Computed values

- Cu6GaPb (Pmm2, No. 25), -3% uniaxial deformation along [100], cell otherwise fixed: DFT (r2SCAN) density of states N(E) averaged over approximately EF ± 0.2 eV 0.273 states/eV per atom
- Ga4PAsSb2 (P1, No. 1), +2.25% uniaxial deformation along [100]: DFT-PBE average volume per atom 26.3 Å³ per atom